- trigonal Ge2Y2S5 (P-3m1): DFT (LDA) harmonic average of the effective mass of holes over crystal directions 0.683 m_0, Voigt–Reuss–Hill shear modulus 26.01 GPa, VRH-averaged elastic modulus E 66.53 GPa, c11 116.6 GPa, c12 30.80 GPa
- SrZnNBr (R-3m): DFT-r2SCAN (remark: without LO-TO splitting) top zone-centre optical mode 463 cm-1